Computed values

Calculations on Al4ZnAs4Se (space group R3m, #160) with r²SCAN yield a valence-band hole effective mass within the ab plane of 0.59 m0 and a hole effective mass along the c axis of 14 m0. Calculations on CsMnC3N3 (space group Fm-3m, #225) with r²SCAN yield a reflectivity at 450 nm of 11 %, a reflectivity at 550 nm of 8 %, a reflectivity at 633 nm of 5 % and a reflectivity at 650 nm of 4 %. With r²SCAN, we obtain for Cu2Ni15Sr2 (space group R-3m, #166) an electric field gradient (EFG) Vzz at strontium nuclei of 3.90 ×10²¹ V/m², a η of the EFG at Sr of 0.00, an abs(CQ) for Sr of 28.8 MHz, a maximum strontium nuclear quadrupole resonance (NQR) frequency of 4.80 MHz, an electric field gradient (EFG) Vzz at copper nuclei of 2.37 ×10²¹ V/m² and a η of the EFG at Cu of 0.00. Calculations on IrRh5Ta6 (space group Immm, #71) with r²SCAN yield a reflectivity at 450 nm of 57 %, a reflectivity at 550 nm of 57 %, a reflectivity at 633 nm of 50 % and a reflectivity at 650 nm of 49 %. With r²SCAN, we obtain for CaNb2F11 (space group Ibam) a mean Ca Bader volume of 11.4 Å³, a mean Nb Bader volume of 9.4 Å³ and a mean F Bader volume of 14.3 Å³. With r²SCAN, we obtain for Sr3Ag2Sc2O5S2 (space group I4/mmm) a band gap pressure coefficient of 31.8 meV/GPa, a calculated derivative of the band gap with respect to ln V of -2.84 eV, a calculated volume deformation potential of the minimum direct band gap of -2.84 eV and a bulk modulus of elasticity of 89.3 GPa. With r²SCAN+U shifted to the HSE06 gap, we obtain for PuNiLaO6 (space group P-31c, #163) an ordinary index no at 589 nm (E ⊥ c) of 2.49 and a refractive index at 589 nm for light polarized along c of 2.35. Calculations on Cs2U(PO4)2 (space group P-3m1) with HSE yield a calculated direct band gap of 3.35 eV. With r²SCAN, we obtain for InNb3C (space group Cmcm, #63) a formation energy of -0.4 eV per atom. With r²SCAN, we obtain for Zn2NiZr6 (space group P-62m, #189) an average imaginary part of the interband relative permittivity (800–2500 nm) of 41. With r²SCAN, we obtain for Au4Am (space group I4/mmm, #139) a calculated Eg (with SOC) of 0.00 eV. Calculations on CoRb4Br6 (space group Cc, #9) with r²SCAN+U+rVV10 yield an average volume per atom of 37 Å³/atom. Calculations on CrHfTiO6 (space group P42nm) with r²SCAN+U yield an abs(CQ) for Hf of 1426 MHz, a maximum hafnium nuclear quadrupole resonance (NQR) frequency of 305 MHz, an electric field gradient (EFG) Vzz at titanium nuclei of 2.65 ×10²¹ V/m², a η of the EFG at Ti of 0.20, an abs(CQ) for Ti of 15.8 MHz and a maximum titanium nuclear quadrupole resonance (NQR) frequency of 3.38 MHz. Calculations on Al2La8Ge (space group C2/m, #12) with r²SCAN yield a ħω_p of 2.15 eV, a Fermi-surface rms average of vF of 2.61 ×10⁵ m/s, a figure of merit ρ0λ of 29.8 ×10⁻¹⁶ Ω m², an ωp,min of 1.75 eV, a highest plasma frequency ωp in any direction of 2.63 eV and a ρ0λ along the best axis of 21.6 ×10⁻¹⁶ Ω m². Calculations on NpIn2SrF8 (space group Pmmm, #47) with r²SCAN+U yield a minimum Np–F interatomic distance of 2.23 Å, a minimum Sr–F interatomic distance of 2.50 Å and a minimum In–F interatomic distance of 2.59 Å. Calculations on AuPt2Mg8 (space group C2/m, #12) with r²SCAN yield a real part of the dielectric constant at a wavelength of 633 nm of -17 and an optical dielectric constant (imaginary part, 633 nm) of 16. Calculations on Ir7Hf4Si6 (space group Im-3m, #229) with r²SCAN (remark: metallic, and in good metals electrons carry most of the heat) yield a Pugh's ductility index (B/G) of 2.02, a longitudinal wave velocity of 5.23 km/s, a shear wave velocity of 2.86 km/s, an average elastic wave velocity vm of 3.19 km/s, a ΘD of 383 K and a κL,min of 0.99 W/(m·K). Calculations on VYF5 (space group C2/c, #15) with r²SCAN+U yield an energy above the convex hull of 69 meV/atom and a crystallographic density Dx of 3.69 g/cm³. With r²SCAN+U, we obtain for CrBe2KF8 (space group R-3, #148) an energy offset ΔE to the next same-spin valence band of 0.07 eV and a magnitude of the VBM offset between spin channels of 1.12 eV. Calculations on YCrB2O6 (space group R-3, #148) with r²SCAN+U yield an electron effective mass in the ab plane of 1.9 m0 and a conduction-band effective mass along c of 2.1 m0. With r²SCAN, we obtain for Rh4Sc2GeSi (space group Amm2, #38) a formation energy of -1.0 eV per atom. With r²SCAN+rVV10, we obtain for IrKH2Cl8 (space group P-1, #2) an absolute local spin moment on Ir including SOC of 0.70 μB. Calculations on GaHf3CN (space group P-3m1, #164) with r²SCAN yield a n(C 2p) per atom summed over filled states of 3.3, a centre of gravity of the occupied C 2p states with respect to the Fermi energy of -3.42 eV, a n(N 2p) per atom summed over filled states of 4.1 and a centre of gravity of the occupied N 2p states with respect to the Fermi energy of -5.73 eV. Calculations on VNbS4 (space group Pm, #6) with r²SCAN+rVV10 yield a hole band mass in a direction inclined at 7° to [001] of 2.0 m0, a hole effective mass along the b axis of 3.0 m0 and a hole effective mass mh* at 7° from the (100) normal of 6.2 m0.